Q: What does r²SCAN give for phosphorus at the oxygen position (P_O) (next to 1 Si) in Mg4SnSiO8 (F-43m, No. 216) (6.25% P doping)?
A: The calculated widest gap near the Fermi level is 0.918 eV and the calculated gap between filled and empty levels is 0.000 eV.

Q: What does r²SCAN give for neutral antisite scandium on the antimony sublattice (Sc_Sb) in ScGe2SbTe5 (P3m1, No. 156) (36-atom host supercell)?
A: The calculated widest gap near the Fermi level is 0.660 eV and the calculated gap between filled and empty levels is 0.660 eV.

When undoped BeSe (F-43m) is measured, the band gap is 4.0 eV.
Q: What does rVV10 give for neutral antisite beryllium on the selenium sublattice (Be_Se) in zinc blende beryllium selenide (54-atom host supercell)?
A: The calculated widest gap near the Fermi level is 0.968 eV and the calculated gap between filled and empty levels is 0.000 eV.

Task: estimate the HSE06@PBE result for neutral antisite tellurium on the sulfur sublattice (Te_S) in Ga4Te3S (P3m1, No. 156) (32-atom simulation cell, -2% equibiaxial strain parallel to (0001)).
Answer: calculated widest gap near the Fermi level 0.766 eV and calculated gap between filled and empty levels 0.766 eV